Calculations on tetragonal LiNaO₄Se (space group No. 82) with r2SCAN yield an electric field gradient Vzz at Na of 1.18 ×10²¹ V/m², a (Vxx − Vyy)/Vzz at the Na site of 0.00, a Na quadrupolar coupling constant CQ (absolute value) of 2.97 MHz, a highest-frequency Na NQR line of 1.49 MHz, an electric field gradient Vzz at Li of 0.066 ×10²¹ V/m² and a (Vxx − Vyy)/Vzz at the Li site of 0.00.

Calculations on monoclinic KO₆Ra₂Re (space group No. 14) with r2SCAN yield an electric field gradient Vzz at K of -0.84 ×10²¹ V/m², a (Vxx − Vyy)/Vzz at the K site of 0.80, a K quadrupolar coupling constant CQ (absolute value) of 1.23 MHz, a highest-frequency K NQR line of 0.675 MHz, an electric field gradient Vzz at Ra of -12.7 ×10²¹ V/m² and a (Vxx − Vyy)/Vzz at the Ra site of 0.36.

With r2SCAN+rVV10, we obtain for monoclinic C₆H₄BClF₃NO₂ (space group No. 15) an electric field gradient Vzz at B of 3.00 ×10²¹ V/m², a (Vxx − Vyy)/Vzz at the B site of 0.08, a B quadrupolar coupling constant CQ (absolute value) of 2.94 MHz, a highest-frequency B NQR line of 1.47 MHz, an electric field gradient Vzz at N of -8.26 ×10²¹ V/m² and a (Vxx − Vyy)/Vzz at the N site of 0.09.

With r2SCAN, we obtain for La2Ni2Zn (space group C2/c) an electric field gradient Vzz at La of 10.6 ×10²¹ V/m², a (Vxx − Vyy)/Vzz at the La site of 0.54, a La quadrupolar coupling constant CQ (absolute value) of 53.0 MHz, a highest-frequency La NQR line of 11.0 MHz, an electric field gradient Vzz at Ni of 6.65 ×10²¹ V/m² and a (Vxx − Vyy)/Vzz at the Ni site of 0.15.

With r2SCAN, we obtain for monoclinic CuPt₅Zn₆ (space group No. 10) an electric field gradient Vzz at Cu of 4.08 ×10²¹ V/m², a (Vxx − Vyy)/Vzz at the Cu site of 0.46, a Cu quadrupolar coupling constant CQ (absolute value) of 21.7 MHz and a highest-frequency Cu NQR line of 11.2 MHz.

With r2SCAN, we obtain for ErAgGe (space group P-62m) an electric field gradient Vzz at Ag of -1.62 ×10²¹ V/m² and a (Vxx − Vyy)/Vzz at the Ag site of 0.13.

Calculations on IrCuZn (space group P3m1) with r2SCAN yield an electric field gradient Vzz at Cu of -1.05 ×10²¹ V/m², a (Vxx − Vyy)/Vzz at the Cu site of 0.00, a Cu quadrupolar coupling constant CQ (absolute value) of 5.60 MHz, a highest-frequency Cu NQR line of 2.80 MHz, an electric field gradient Vzz at Zn of -6.36 ×10²¹ V/m² and a (Vxx − Vyy)/Vzz at the Zn site of 0.00.

Calculations on triclinic S₃SeVY (space group No. 2) with r2SCAN+rVV10 yield an electric field gradient Vzz at Y of 2.64 ×10²¹ V/m², a (Vxx − Vyy)/Vzz at the Y site of 0.79, an electric field gradient Vzz at V of -2.30 ×10²¹ V/m², a (Vxx − Vyy)/Vzz at the V site of 0.66, a V quadrupolar coupling constant CQ (absolute value) of 2.89 MHz and a highest-frequency V NQR line of 0.590 MHz.

With r2SCAN, we obtain for hexagonal Al₃Sc₂W (space group No. 194) an electric field gradient Vzz at Sc of 4.73 ×10²¹ V/m², a (Vxx − Vyy)/Vzz at the Sc site of 0.00, a Sc quadrupolar coupling constant CQ (absolute value) of 25.2 MHz, a highest-frequency Sc NQR line of 5.39 MHz, an electric field gradient Vzz at W of -2.94 ×10²¹ V/m² and a (Vxx − Vyy)/Vzz at the W site of 0.00.

With r2SCAN, we obtain for orthorhombic B₃FMg₅O₉ (space group No. 62) an electric field gradient Vzz at F of -3.32 ×10²¹ V/m² and a (Vxx − Vyy)/Vzz at the F site of 0.90.

With r2SCAN, we obtain for tetragonal P₂Pt₇Sb₂Y (space group No. 139) an electric field gradient Vzz at P of -3.34 ×10²¹ V/m² and a (Vxx − Vyy)/Vzz at the P site of 0.00.

Calculations on orthorhombic MgNiO₄Pb (space group No. 74) with r2SCAN+U yield an electric field gradient Vzz at Ni of -0.29 ×10²¹ V/m², a (Vxx − Vyy)/Vzz at the Ni site of 0.26, a Ni quadrupolar coupling constant CQ (absolute value) of 1.13 MHz and a highest-frequency Ni NQR line of 0.573 MHz.

Calculations on Sc3ZrPd4 (space group R-3m) with r2SCAN yield an electric field gradient Vzz at Zr of 0.58 ×10²¹ V/m², a (Vxx − Vyy)/Vzz at the Zr site of 0.00, a Zr quadrupolar coupling constant CQ (absolute value) of 2.45 MHz and a highest-frequency Zr NQR line of 0.736 MHz.

With r2SCAN, we obtain for SrAg2ZnSn (space group Imm2) an electric field gradient Vzz at Sr of -1.92 ×10²¹ V/m², a (Vxx − Vyy)/Vzz at the Sr site of 0.36, a Sr quadrupolar coupling constant CQ (absolute value) of 14.1 MHz, a highest-frequency Sr NQR line of 2.33 MHz, an electric field gradient Vzz at Zn of 2.41 ×10²¹ V/m² and a (Vxx − Vyy)/Vzz at the Zn site of 0.49.

With r2SCAN, we obtain for La3Cr2N6 (space group I4/mmm) an electric field gradient Vzz at Cr of 2.20 ×10²¹ V/m², a (Vxx − Vyy)/Vzz at the Cr site of 0.00, a Cr quadrupolar coupling constant CQ (absolute value) of 8.00 MHz and a highest-frequency Cr NQR line of 4.00 MHz.

With r2SCAN, we obtain for trigonal InO₈Re₂Tl (space group No. 164) an electric field gradient Vzz at Tl of -11.1 ×10²¹ V/m², a (Vxx − Vyy)/Vzz at the Tl site of 0.00, an electric field gradient Vzz at In of -3.27 ×10²¹ V/m², a (Vxx − Vyy)/Vzz at the In site of 0.00, an In quadrupolar coupling constant CQ (absolute value) of 61.0 MHz and a highest-frequency In NQR line of 10.2 MHz.

Calculations on monoclinic As₂Ca₆PS (space group No. 14) with r2SCAN+rVV10 yield an electric field gradient Vzz at As of -5.14 ×10²¹ V/m², a (Vxx − Vyy)/Vzz at the As site of 0.76, an As quadrupolar coupling constant CQ (absolute value) of 38.7 MHz, a highest-frequency As NQR line of 21.1 MHz, an electric field gradient Vzz at P of 2.72 ×10²¹ V/m² and a (Vxx − Vyy)/Vzz at the P site of 0.94.

With r2SCAN+U, we obtain for trigonal IrMnO₆Rh (space group No. 163) an electric field gradient Vzz at Mn of 1.50 ×10²¹ V/m², a (Vxx − Vyy)/Vzz at the Mn site of 0.00, a Mn quadrupolar coupling constant CQ (absolute value) of 12.0 MHz, a highest-frequency Mn NQR line of 3.59 MHz, an electric field gradient Vzz at O of -7.66 ×10²¹ V/m² and a (Vxx − Vyy)/Vzz at the O site of 0.17.

With r2SCAN, we obtain for orthorhombic Dy₂S₄Sr (space group No. 62) an electric field gradient Vzz at Sr of 0.101 ×10²¹ V/m², a (Vxx − Vyy)/Vzz at the Sr site of 0.76, a Sr quadrupolar coupling constant CQ (absolute value) of 0.746 MHz and a highest-frequency Sr NQR line of 0.118 MHz.

With r2SCAN+rVV10, we obtain for Ba2In2Bi2Sb (space group C2/m) an electric field gradient Vzz at Sb of 28.4 ×10²¹ V/m², a (Vxx − Vyy)/Vzz at the Sb site of 0.03, a Sb quadrupolar coupling constant CQ (absolute value) of 373 MHz and a highest-frequency Sb NQR line of 112 MHz.

Calculations on tetragonal As₂Pd₇Sb (space group No. 139) with r2SCAN yield an electric field gradient Vzz at Sb of 1.41 ×10²¹ V/m², a (Vxx − Vyy)/Vzz at the Sb site of 0.00, a Sb quadrupolar coupling constant CQ (absolute value) of 18.5 MHz, a highest-frequency Sb NQR line of 5.56 MHz, an electric field gradient Vzz at As of 1.65 ×10²¹ V/m² and a (Vxx − Vyy)/Vzz at the As site of 0.00.

Calculations on trigonal C₂Cs₂Pd (space group No. 164) with r2SCAN yield an electric field gradient Vzz at Cs of 11.6 ×10²¹ V/m², a (Vxx − Vyy)/Vzz at the Cs site of 0.00, a Cs quadrupolar coupling constant CQ (absolute value) of 0.965 MHz, a highest-frequency Cs NQR line of 0.207 MHz, an electric field gradient Vzz at C of -5.02 ×10²¹ V/m² and a (Vxx − Vyy)/Vzz at the C site of 0.00.

With r2SCAN, we obtain for triclinic Hg₂O₂Rb (space group No. 2) an electric field gradient Vzz at Rb of -5.46 ×10²¹ V/m², a (Vxx − Vyy)/Vzz at the Rb site of 0.85, a Rb quadrupolar coupling constant CQ (absolute value) of 17.6 MHz and a highest-frequency Rb NQR line of 9.83 MHz.

Calculations on orthorhombic AgCaCl₅Tl₂ (space group No. 36) with r2SCAN+rVV10 yield an electric field gradient Vzz at Ag of 7.51 ×10²¹ V/m², a (Vxx − Vyy)/Vzz at the Ag site of 0.64, an electric field gradient Vzz at Ca of 0.91 ×10²¹ V/m², a (Vxx − Vyy)/Vzz at the Ca site of 0.77, a Ca quadrupolar coupling constant CQ (absolute value) of 0.899 MHz and a highest-frequency Ca NQR line of 0.181 MHz.

Calculations on C12H16BrFN2Pd (space group P-1) with r2SCAN+rVV10 yield an electric field gradient Vzz at Br of 25.1 ×10²¹ V/m², a (Vxx − Vyy)/Vzz at the Br site of 0.24, a Br quadrupolar coupling constant CQ (absolute value) of 187 MHz, a highest-frequency Br NQR line of 94.6 MHz, an electric field gradient Vzz at F of 27.1 ×10²¹ V/m² and a (Vxx − Vyy)/Vzz at the F site of 0.14.

Calculations on LaIr3Si7 (space group R-3c) with r2SCAN yield an electric field gradient Vzz at La of 7.85 ×10²¹ V/m², a (Vxx − Vyy)/Vzz at the La site of 0.00, a La quadrupolar coupling constant CQ (absolute value) of 39.1 MHz and a highest-frequency La NQR line of 8.38 MHz.

Calculations on NiPO4 (space group P21/c) with r2SCAN+U yield an electric field gradient Vzz at Ni of 2.31 ×10²¹ V/m², a (Vxx − Vyy)/Vzz at the Ni site of 0.95, a Ni quadrupolar coupling constant CQ (absolute value) of 9.04 MHz, a highest-frequency Ni NQR line of 5.16 MHz, an electric field gradient Vzz at P of -0.73 ×10²¹ V/m² and a (Vxx − Vyy)/Vzz at the P site of 0.78.

With r2SCAN, we obtain for tetragonal Cu₄KS₃ (space group No. 123) an electric field gradient Vzz at K of -0.60 ×10²¹ V/m², a (Vxx − Vyy)/Vzz at the K site of 0.00, a K quadrupolar coupling constant CQ (absolute value) of 0.880 MHz, a highest-frequency K NQR line of 0.440 MHz, an electric field gradient Vzz at Cu of -3.95 ×10²¹ V/m² and a (Vxx − Vyy)/Vzz at the Cu site of 0.16.

Calculations on rhombohedral Bi₃FO₄ (space group No. 166) with r2SCAN yield an electric field gradient Vzz at F of 1.52 ×10²¹ V/m² and a (Vxx − Vyy)/Vzz at the F site of 0.00.

Calculations on Li2AgBr2Cl (space group Cmc21) with r2SCAN+rVV10 yield an electric field gradient Vzz at Br of 7.83 ×10²¹ V/m², a (Vxx − Vyy)/Vzz at the Br site of 0.03, a Br quadrupolar coupling constant CQ (absolute value) of 58.4 MHz, a highest-frequency Br NQR line of 29.2 MHz, an electric field gradient Vzz at Cl of -3.16 ×10²¹ V/m² and a (Vxx − Vyy)/Vzz at the Cl site of 0.85.

Calculations on tetragonal AuNb₂Ta (space group No. 99) with r2SCAN yield an electric field gradient Vzz at Ta of 9.15 ×10²¹ V/m², a (Vxx − Vyy)/Vzz at the Ta site of 0.00, a Ta quadrupolar coupling constant CQ (absolute value) of 701 MHz and a highest-frequency Ta NQR line of 150 MHz.

With r2SCAN+U, we obtain for CaMn2SbO4 (space group C2/c) an electric field gradient Vzz at Ca of 3.39 ×10²¹ V/m², a (Vxx − Vyy)/Vzz at the Ca site of 0.80, a Ca quadrupolar coupling constant CQ (absolute value) of 3.35 MHz, a highest-frequency Ca NQR line of 0.668 MHz, an electric field gradient Vzz at Sb of -44.5 ×10²¹ V/m² and a (Vxx − Vyy)/Vzz at the Sb site of 0.08.